Simulation summary

We ran ωB97M-V//ωB97X-D3(BJ) on the gas-phase reaction e + IrFCl₃ → IrCl₃ + F⁺ + 2e (remark: not checked against measurements) and found that its 0 K thermochemical threshold energy is 20.48 eV.
When the gas-phase reaction e + SiCl₂I₂ → SiCl₂I + I⁺ + 2e is calculated with r2SCAN-D4//ωB97X-D3(BJ) (remark: not checked against measurements), the 0 K thermochemical threshold energy is 13.24 eV.